DFT results

Hg3Zn2Te5 in R3m, (11-20) surface, 6.7 Å film
functional: N12
calculated minimum direct band gap: 1.099 eV